Calculated properties

We ran PBE+U on FeNiW2O8 (C2/m, no. 12) and found that its a is 9.898 Å, its lattice parameter b is 8.904 Å, its c-axis length is 7.973 Å and its conventional-cell β is 114.6 °. We ran HSEsol on Cr4AlS8 (F-43m) (on the lattice of Mo4AlS8) and found that its theoretical E_gap is 0.00 eV.